We ran isotropic Eliashberg theory in r2SCAN on tetragonal In3Co (P42/mnm) and found that its r2SCAN superconducting transition temperature from isotropic Eliashberg theory including any spin-orbit correction is 0.0 K.
We ran Eliashberg theory (on r2SCAN's linear response, with PBEsol's spin-orbit correction) on trigonal Ru3Ta2Y (P-3m1) (spin-orbit: if heavy) and found that its r2SCAN superconducting transition temperature from isotropic Eliashberg theory including any spin-orbit correction is 3.8 K, its anisotropic Eliashberg Tc (r2SCAN, with any spin-orbit correction) is 4.9 K, its EPC constant λ is 0.71, its ω_log is 12.4 meV, its linear specific heat coefficient γel (r2SCAN, incl. any SOC correction) is 12.50 mJ/(mol K²) and its intrinsic London penetration depth from r²SCAN, with any correction for spin-orbit coupling is 70 nm.